With the study of a defect in DD-RSH-CAM (with r²SCAN+rVV10's lattice and size correction), we obtain for a mercury-site vacancy in HgCdSeS (space group R3m) a donor level below the CBM (DD-RSH-CAM) of 0.48 eV, a defect acceptor level above the VBM (DD-RSH-CAM) of 0.64 eV and a DD-RSH-CAM depth of the defect's deepest level from the nearer band edge of 0.45 eV.
Calculations on a sulfur-site vacancy in BaAgSF (space group P4/nmm) with the study of a defect in DD-RSH-CAM (with r²SCAN's lattice and size correction) yield a donor level below the CBM (DD-RSH-CAM) of 1.85 eV and a DD-RSH-CAM depth of the defect's deepest level from the nearer band edge of 1.48 eV.
Calculations on substitutional magnesium on the erbium site in RbErZnSe3 (space group Cmcm) with the study of a defect in DD-RSH-CAM (with r²SCAN+rVV10's lattice and size correction) (remark: 4f levels left out) yield a donor level below the CBM (DD-RSH-CAM) of 2.78 eV, a defect acceptor level above the VBM (DD-RSH-CAM) of 0.88 eV and a DD-RSH-CAM depth of the defect's deepest level from the nearer band edge of 0.88 eV.
With the study of a defect in DD-RSH-CAM (with r²SCAN's lattice and size correction), we obtain for interstitial Se in CuAu-ordered Ga2AsP (space group P-4m2) a donor level below the CBM (DD-RSH-CAM) of 1.75 eV and a DD-RSH-CAM depth of the defect's deepest level from the nearer band edge of 0.17 eV.